Calculated properties

Compound	Case	Functional	Remark	Defect transition level (+2/0) above E_V of ZnO [eV]	Defect transition level (0/-1) above E_V of ZnO [eV]
N on O's site near the interface of amorphous Al2O3 on ZnO(11-20)	2.3 Å into the ZnO from interface 1	r²SCAN	one site in one model; the same calculation in HSE06 missed its lab check	0.26	0.77